| crystal | case | theory | remark | XPS chemical shift of Ru 3d5/2 from the substrate component [eV] |
|---|---|---|---|---|
| bare (110) face of RuAl | surface Ru atom (bonded to 6 Al and 4 Ru, and to Si of the adsorbate; 0.1 Å above the adsorbate-free surface's top heavy atom; one of 2 alike) beside intact adsorbed SiF2, coverage 1.00 per nm² | PBEsol ΔSCF on r2SCAN+rVV10 geometries | its lab check passed, but had no case like this | 0.04 |